compound  system  theory  remark  electron affinity (EA) [eV]
W2Te3S  nanosheet  PW91  doubtful  3.5
MgSn5O6  nanosheet  TPSS  doubtful  2.1
Hf4ZrS10  nanosheet, uniaxial strain of +3% in the sheet plane, transverse to the shortest primitive vector  WC  -  5.2
NbMo2ReS8  nanosheet  RPBE  -  4.3
Sn6MgZnO8  nanosheet  WC  doubtful  2.2
CaCl2  sheet, +1.2% biaxial strain in its plane  DFT-LDA  -  2.7
W2Se3S  nanosheet  DFT (PBEsol)  doubtful  3.7
GeBi2Se2Te2  nanosheet  DFT (PBEsol)  doubtful  5.4
In3Al2GaSe4Te2  nanosheet, uniaxial strain of +1.5% parallel to the shortest primitive vector  PBE0@PBE  -  3.4
Hf3S4Se2  nanosheet  DFT (PBE)  -  5.0
AlCl3  sheet, +2% biaxial strain in its plane  DFT (PBEsol)  -  2.4
WMoTe4  nanosheet  DFT (PBEsol)  -  3.6
germanium(II) selenide  nanosheet  DFT (PBEsol)  -  3.5
Mo2SSe3  sheet, +2.25% biaxial strain in its plane  DFT-LDA  doubtful  4.0
WMoSe3Te  nanosheet, εyy = +1.5%, other strain components zero, y in-plane and ⊥ shortest lattice vector  DFT (PBEsol)  doubtful  4.0
germanium(II) sulfide  nanosheet  DFT (r2SCAN)  -  3.3
Bi2SeTe2  nanosheet, uniaxial strain of +2% in the sheet plane, transverse to the shortest primitive vector  DFT (r2SCAN)  doubtful  5.0
WMoS4  sheet, +3% uniaxial strain in its plane, at right angles to a shortest lattice vector, other dimensions held  DFT (PBE)  -  4.2
LiGaSSe  nanosheet  BLYP  doubtful  5.0
CdSe  sheet  r2SCAN+rVV10  -  4.5
Pt2SSe3  nanosheet, in-plane strain: +1.2%, biaxial  DFT (PBEsol)  doubtful  4.6
cadmium dichloride  nanosheet, in-plane strain: +1%, biaxial  hybrid DFT (HSE06)  -  3.4
HfSSe  nanosheet  RPBE  -  4.9
HfSn3S7Se  nanosheet, in the unit cell of TiSn3S7Se  DFT (PBE)  -  5.8
BiSbSe3  sheet  DFT-LDA  -  5.2
CaH2O2  nanosheet  HSE06@PBE  -  1.0
InGaSe2  nanosheet, εxx = +3.2%, other strain components zero, x ∥ shortest lattice vector  DFT (PBE)  doubtful  4.7
PbBi2Te4  sheet  DFT (PBEsol)  -  4.4
WS2  sheet  HSE06@PBE  -  3.6
GeSb2S4  nanosheet  DFT (PBEsol)  doubtful  5.0
HfW2S3Se3  sheet, +0.5% biaxial strain in its plane  HSE06@PBE  -  5.1
hafnium(IV) selenide  nanosheet  BLYP  -  5.2